DFT results

With HSE06 on r²SCAN geometries, we obtain for anatase TiO2 (I41/amd) with a 6.25% Si fraction on the Ti sublattice (1.8×10²¹ cm⁻³) (neutral dopants arranged periodically, fixed undoped r2SCAN cell, without spin-orbit interaction) (remark: not checked against measurements) a number of free carriers per dopant in the host's bands of 0.00 and a calculated band gap of the undoped host of 3.605 eV.
With LAK on r²SCAN geometries, we obtain for Pb-doped Si3Ge (P-4m2, 1.04% of Si sites substituted, 3.8×10²⁰ cm⁻³) (ordered alloy, charge-neutral dopants repeated periodically, Si_2Ge_2-coordinated site, cell at the pristine-host r2SCAN lattice, site symmetry mm2 (C2v), spin-orbit omitted) (remark: not checked against measurements; another form is close in energy, and other methods may prefer it) a number of free carriers per dopant in the host's bands of 0.00.
Calculations on the P6₃mc phase of GaN with 1.39% of its gallium atoms replaced by aluminum (6.1×10²⁰ cm⁻³) (neutral dopants arranged periodically, fixed undoped r2SCAN cell, without spin-orbit interaction) with TASK on r²SCAN geometries (remark: not checked against measurements) yield a number of free carriers per dopant in the host's bands of 0.00.
Calculations on InSb (F-43m) with Al on 3.12% of the In sites (4.5×10²⁰ cm⁻³) (periodic array of neutral dopants, at the undoped r2SCAN+rVV10 lattice, no spin-orbit coupling) with HSE06 on r²SCAN geometries (remark: not checked against measurements) yield a number of free carriers per dopant in the host's bands of 0.00, a calculated band gap of the undoped host of 0.317 eV and a calculated gap between the doped cell's filled and empty bands (at the sampled k-points) of 0.337 eV.